## Mg$_{2}$ScZn [I4/mmm]
GGA-PBEsol results
formation energy per atom: -0.18 eV atom⁻¹

## ordered Cd$_{0.4}$Hg$_{0.6}$S [R3m]
vdW-DF results
remark: doubtful: it includes the strain energy of another functional's geometry
formation energy per atom: -0.51 eV atom⁻¹

## Sc$_{8}$AsP$_{3}$Te$_{4}$ [R$\bar{3}$m]
MS0 results
remark: doubtful: it includes the strain energy of another functional's geometry
formation energy per atom: -1.45 eV atom⁻¹

## TaNbSe$_{5}$ [Pm]
GGA-PBEsol results
formation energy per atom: -0.38 eV atom⁻¹

## BaBi2Al2O7 [R32]
optB88-vdW results
remark: doubtful: it includes the strain energy of another functional's geometry
formation energy per atom: -2.37 eV atom⁻¹

## Mn$_{2}$Cr$_{3}$AlS$_{8}$ [R$\bar{3}$m]
r2SCAN+rVV10 results
formation energy per atom: -1.22 eV atom⁻¹

## SrAgAs [P-6m2]
PET-MAD-S 1.6 (machine-learned potential) results
formation energy per atom: -0.88 eV atom⁻¹

## Ni5Ag3 [Pmm2]
GGA-PBEsol results
formation energy per atom: 0.25 eV atom⁻¹